Computed values

When a Ga atom (bonded to 5 O; to 4 O without the defect; 3.73 Å from the defect) at an O vacancy (charge +2; the missing O was bonded to 3 Ga; nearest metals Ga at 2.0 Å, Ga at 2.1 Å, Ga at 2.2 Å, In at 3.2 Å and Ga at 3.7 Å) in amorphous indium-gallium oxide (1:2 In:Ga) is calculated with HSE06 on r²SCAN geometries (remark: such values missed their lab check; a learned potential made the glass; includes a lasting rearrangement of the glass), the nuclear quadrupole coupling constant C_Q of ⁷¹Ga is 23.9 MHz. We ran r²SCAN+rVV10 on one Kr atom in a-GeSe2 (at the bottleneck of one simulation cell, centered 2.55 Å from the nearest atom of the unperturbed glass, shortest guest–host contact Kr···Se 3.06 Å) (remark: not checked against measurements; a learned potential made the glass) and found that its activation energy for permeation, from the gas phase to the top of the easiest path through the glass is 0.96 eV, its diffusion barrier (highest point on the lowest-barrier path through the glass, relative to the lowest-energy site) is 1.20 eV and its ZPE-corrected minus uncorrected permeation barrier is 0.01 eV. When the reaction Si-O + CH3OH → Si-OCH3 + H-O of one molecule with one Si-O bond in phosphosilicate glass with one P to eight Si (modelled as Si32P4O74) (at one 1.63 Å bond picked for a low transition state and for a low product, with the attacked Si bonded to 4 O, and the leaving O to 2 Si at an angle of 126° to the bond) is calculated with r²SCAN on r²SCAN+rVV10 geometries (remark: not checked against measurements; the glass is a bond-switching model), the energy of the pre-reaction complex relative to the gas-phase molecule and the bare glass is -0.13 eV. When the reaction HF* + O* → OH* + F* on Ir(100) is calculated with harmonic transition-state theory on optB88-vdW//rev-vdW-DF2 (remark: the same calculation in rev-vdW-DF2 missed its lab check on barriers; no saddle was found on the path), the log10 of the forward rate constant in s⁻¹ at 200 °C, per site at unit coverages is 12.1, the log10 of the forward rate constant in s⁻¹ at 300 °C, per site at unit coverages is 12.0 and the log10 of the forward rate constant in s⁻¹ at 400 °C, per site at unit coverages is 12.0.